Computed values

| crystal | symmetry | system | functional | calculated band gap [eV] |
|---|---|---|---|---|
| Nb2Se10Sn3 | #12 | same cell size and shape as Nb2Sn3S10 | HISS | 0.00 |
| Cr2S6Ti | #12 | - | r2SCAN+rVV10 | 0.00 |
| InO9W3 | #183 | - | optB88-vdW | 0.00 |
| SrGe2Br6 | C2/m | - | rev-vdW-DF2 | 2.45 |